Calculated properties

HSE06+D3(BJ) gives Hf₃TaS₂Se₆ (space group P2/m) a mean atomic volume of 22.1 Å3/atom.

MACE-MPA-0 (machine-learned potential) gives Hf₃CdHg₂Ga₆ (space group C2/m) a mean atomic volume of 18.4 Å3/atom.

DFT-PBEsol gives YFeCrSi2 (space group I-4m2) a mean atomic volume of 15.2 Å3/atom.

DFT-r2SCAN gives ZnSn₄ (space group Ccce) a mean atomic volume of 25.3 Å3/atom.